Calculated properties

With transition-state theory on optB88-vdW//r2SCAN+rVV10 (no better than guessing on published processes), we obtain for the initial uptake of HfCl4 after the inhibitor bis(dimethylamino)dimethylsilane (100 Pa; a full layer wherever it stays) on clean W(110) vs. amorphous SiO₂ with 4.1 OH/nm² (precursor partial pressure 10 Pa) (remark: r2SCAN+rVV10 missed its lab check on sticking probabilities; first steps on ideal surfaces, not a film's selectivity; one patch of a glass that a learned potential made; the limits are for a further step that takes 1 s or no time; the slab has a lower form; this approach missed its lab check on selectivity; uptake on SiO2 is rough; uptake on W(110) is rough) a lower limit of log10 of the uptake rate on W(110) over that on SiO2 (150 °C) of -9.3, a lower limit of log10 of the uptake rate on W(110) over that on SiO2 (250 °C) of -10.6, a lower limit of log10 of the uptake rate on W(110) over that on SiO2 (350 °C) of -11.1, a upper limit of log10 of the uptake rate on W(110) over that on SiO2 (150 °C) of -2.5, a upper limit of log10 of the uptake rate on W(110) over that on SiO2 (250 °C) of -2.5 and a upper limit of log10 of the uptake rate on W(110) over that on SiO2 (350 °C) of -2.2.